| crystal | space group | functional | result |
|---|---|---|---|
| BaBi6O4(PO4)4 | No. 2 | r2SCAN | √⟨u²⟩ per Cartesian component for Ba at 298 K 0.093 Å; √⟨u²⟩ per Cartesian component for Bi at 298 K 0.096 Å; √⟨u²⟩ per Cartesian component for P at 298 K 0.082 Å; √⟨u²⟩ per Cartesian component for O at 298 K 0.109 Å |
| nevskite (BiSe) | P-3m1 | r2SCAN+rVV10 | √⟨u²⟩ per Cartesian component for Bi at 298 K 0.124 Å; √⟨u²⟩ per Cartesian component for Se at 298 K 0.107 Å |